[PBEsol] Ga2SbAs in Pmm2, 3 + 3 superlattice: mean separation ⟨d⟩ between arsenic and its 4 closest neighbors = 2.486 angstrom